Computed values

IrRuYP2 (I-4m2) was studied in r2SCAN meta-GGA, where its ratio of absorption cross-section to particle volume for a small sphere suspended in water at wavelengths of 400 to 700 nm equals 16 μm²/μm³ and its ratio of absorption cross-section to particle volume for a small sphere suspended in water at wavelengths of 700 to 1350 nm equals 4.8 μm²/μm³.